DFT results

cubic diamond (C), substitutional sulfur paired with substitutional magnesium (S_C–Mg_C), charge +1, spin 1/2, about C3v symmetry, nucleus: C with 4 C at 1.47 to 1.57 Å, 1.47 Å from the atom with the most spin, mean of 6 alike
functional: PBEsol on HSE06 geometries
isotropic ¹³C hyperfine coupling constant: -5.08 MHz
dipolar part of the ¹³C hyperfine interaction, (A∥ − A_iso)/2: 0.58 MHz
Voronoi spin population of the atom: 0.002 electrons

4H-SiC, vanadium-on-silicon substitution paired with a beryllium-on-silicon substitution, 4H polytype, charge -2, spin 1/2, on the hexagonal site of Si and the quasi-cubic site of Si, about Cs symmetry, nucleus: C with 2 Si at 1.83 Å, 1 V at 1.85 Å and 1 Be at 1.96 Å, 1.85 Å from the atom with the most spin
functional: DD-PBE0 on HSE06 geometries
isotropic ¹³C hyperfine coupling constant: -21.2 MHz
dipolar part of the ¹³C hyperfine interaction, (A∥ − A_iso)/2: -2.89 MHz
Voronoi spin population of the atom: -0.056 electrons